Task: estimate the r²SCAN result for trigonal Mg4SiGeO8 [P3m1].
Answer: formation enthalpy -2.80 eV atom⁻¹

Task: estimate the rev-vdW-DF2 result for Na3La2AcTe6 [C2/m] (remark: doubtful: it includes the strain energy of another functional's geometry).
Answer: formation enthalpy -1.40 eV atom⁻¹